B3LYP-D4/C-PCM with no outer waters predicts that the aqueous species Ge(OH)₃(H₂O)₂⁺ (singlet, trigonal-bipyramidal structure) has a germanium–hydroxide bond length of 1.771 Å, a shortest Ge–OH2 bond length of 2.023 Å and a length of the longest germanium–water bond of 2.044 Å.